Calculated properties

* NH3 on the (111) surface of iridium precovered with 2.9 CH2CHCH2 species per nm², 1.03 nm² cell: rev-vdW-DF2 shortest interfacial N–Ir bond, adsorbate N to surface Ir 2.16 angstrom, maximum N-H bond length within the adsorbate 1.03 angstrom